Computed values

crystal; space group; system; theory; remark; change in the relaxed work of separation per Se atom (its segregation energy from the crystal to the new surface, negative if it embrittles) [eV]; relative change in the relaxed work of separation (from the pure crystal's) [%]; relaxed work of separation (both faces together) [J/m²]
MoSi2; I4/mmm; cleavage through a sheet of Se on Si sites in the (001) plane, C11b structure, 2.44 Se per nm² or 1 per 4 primitive cells of the plane, neutral cell, cut between atomic planes 1.33 Å apart, with Si outermost on both sides; r2SCAN+rVV10 on r2SCAN geometries; not checked against measurements; -2.91; -20.7; 4.34